Computed values

Zr₂La₂O₅Te₂ (I4/mmm, #139), neutral Va_O defect (4-fold site), 33-atom supercell | HSE06 hybrid DFT | calculated widest gap near the Fermi level: 1.339 eV | calculated gap between filled and empty levels: 1.339 eV
Cr2Mn3Al (P4/mmm), (110) surface, 7.9 Å film | DFT (PBEsol) (remark: doubtful) | surface energy: 3.05 J/m2
RhTeCl (C2/m) | r2SCAN+D3(BJ) (remark: doubtful) | mean electron effective mass: 0.48 m_e
Rh₃ScY₂ (P4/mmm, #123) | MS1 (remark: doubtful: it includes the strain energy of another functional's geometry) | formation energy: -0.89 eV/atom
PdRuSc₂ (P4/mmm, #123) | rev-vdW-DF2 | density of states within about 0.2 eV of the Fermi level: 0.322 states/eV per atom | mean Fermi velocity: 4.847 10⁵ m/s
ordered Ta₀.₂₅Nb₀.₇₅Fe₂ (R3m, #160), Al_Fe defect (site 2 of 4), on 1 of 32 sublattice sites | DFT (PBEsol) | density of states within about 0.4 eV of the Fermi level: 1.298 states/eV per atom | spin polarisation near the Fermi level: -4.93 % | net spin moment of the cell: 28.05 μB | largest spin moment on one atom: 1.188 μB
D019 Co₃Mo | PBEsol+SOC | density of states within about 0.4 eV of the Fermi level: 0.913 states/eV per atom | largest spin moment on one atom: 0.317 μB | largest orbital moment on one atom, in size: 0.010 μB
Y2FeGa6 (Fm-3m), (111) surface, 4.9 Å film | r2SCAN meta-GGA | calculated band gap: 0.00 eV
wurtzite CuH | HSE06 hybrid DFT | calculated smallest direct gap: 2.475 eV
MnMg₂I₆, neutral Va_Mg defect in a sheet, 36-atom supercell | HSE06 hybrid DFT | electron affinity: 6.34 eV
Cr₂FeS₄(001) surface (C2/m, #12), 5.1 Å thick film | DFT (PBEsol) | surface energy: 1.64 J/m2
ordered In₀.₆₂₅Al₀.₃₇₅Sb (Amm2, #38), Sn_Sb defect (site 4 of 6), on 1 of 16 sublattice sites | HSE06 hybrid DFT | calculated widest gap near the Fermi level: 0.661 eV | calculated gap between filled and empty levels: 0.000 eV